Calculations on CaFeO3 (Im-3) with r2SCAN yield a density of 4.52 g/cm³, an energy above competing phases of 15 meV/atom, a cohesive energy of 5.31 eV/atom and a states at Fermi level of 0.18 per eV per atom.

With HSE06, we obtain for orthorhombic Sr3Ga2P4 (No. 58) a net magnetic moment of 0.00 μB/atom.